## AlGa3P4 (1 1 0) (P-43m), GaAlP2 termination above Ga2P2, from the bulk band edges
DFT (r2SCAN) results
ionization energy: 5.61 eV